Calculated properties

[DFT-PBEsol] Ra2LaOsO6 [Fm-3m], neutral Cu interstitial, 30-atom cell, from the pure elements (remark: not the ground state): energy of formation = 3.5 eV